First-principles data

We ran r2SCAN+rVV10 on Au2Se3 (C2/c) and found that its mean Bader charge (Au) is 0.16 e and its mean Bader charge (Se) is -0.11 e.
We ran r2SCAN on VRh5 (Cmmm) and found that its unscreened plasma energy of free electrons is 5.59 eV, its least unscreened plasma energy over polarisations is 4.71 eV, its lowest plasmon is 9.28 eV, its plasmonic quality −ε1/ε2 at 633 nm is 0.60, its sunlight absorbed by an opaque piece is 22 % and its daylight through a 10 nm film is 7 %.
We ran r2SCAN on Rb2Pb2Ge2O7 (P-3m1) and found that its energy above hull is 0.0 meV/atom, its cohesive energy is 4.44 eV/atom, its density is 5.79 g/cm³ and its formation energy with spin-orbit coupling is -1.726 eV/atom.
When Sc2Mg3Au2Zn (P-4m2) is calculated with r2SCAN, the states at Fermi level with spin-orbit coupling is 0.49 per eV per atom.
When NbV5Fe6 (Cmmm) is calculated with r2SCAN, the electrons per atom (filled shells, Nb 4d) is 4.5, the band centre from the Fermi level (filled shells, Nb 4d) is -2.73 eV, the electrons per atom (filled shells, V 3d) is 3.9, the band centre from the Fermi level (filled shells, V 3d) is -2.32 eV, the electrons per atom (filled shells, Fe 3d) is 6.7 and the band centre from the Fermi level (filled shells, Fe 3d) is -2.95 eV.
When α-SnO (P4/nmm) is calculated with HSE06 + spin-orbit coupling, the hole mass in the heaviest direction is 2.0 m_e, the hole density of states mass is 2.0 m_e and the effective density of valence states at 300 K is 6.9e+19 per cm³.
We ran r2SCAN on Y4PdZn2Al (R-3m) and found that its states at the Fermi level is 0.56 per eV per atom.
We ran r2SCAN on K3SmEr2O6 (C2/m) and found that its volume is 16.1 Å³ per atom.
We ran r2SCAN on Mg4Au5Ga (P4/mmm) and found that its mean interband ε2 from 800 to 2500 nm is 47.
We ran r2SCAN+U on MnFeTi2O6 (P1) and found that its elastic constant (C11) is 327 GPa, its elastic constant (C12) is 162 GPa, its elastic constant (C13) is 115 GPa, its elastic constant (C22) is 301 GPa, its elastic constant (C23) is 110 GPa and its elastic constant (C33) is 248 GPa.
When Y2Ni4ZnGe3 (P-4m2) is calculated with r2SCAN, the interband ε2 (3 eV) is 8.2 and the interband ε2 (5 eV) is 7.6.
We ran r2SCAN+rVV10 on K5AgP2 (P63/mmc) and found that its field gradient Vzz (Ag) is -25.4 ×10²¹ V/m², its field gradient's asymmetry (Ag) is 0.00, its field gradient Vzz (P) is 2.05 ×10²¹ V/m² and its field gradient's asymmetry (P) is 0.00.
When IrSn2 (Fm-3m) is calculated with r2SCAN, the interband ε2 (0.5 eV) is 27, the interband ε2 (0.75 eV) is 29, the interband ε2 (1 eV) is 25, the interband ε2 (1.25 eV) is 16, the interband ε2 (1.5 eV) is 14 and the interband ε2 (2 eV) is 11.
We ran r2SCAN+rVV10 on Ba3La4Te8 (C2/m) and found that its volume is 39.8 Å³ per atom.
We ran r2SCAN on CaRhPdAl5 (Imm2) and found that its reflectance (450 nm) is 53 %, its reflectance (550 nm) is 56 %, its reflectance (633 nm) is 61 % and its reflectance (650 nm) is 61 %.
We ran r2SCAN+U on V2O3F3 (P1) and found that its formation energy is -2.66 eV per atom.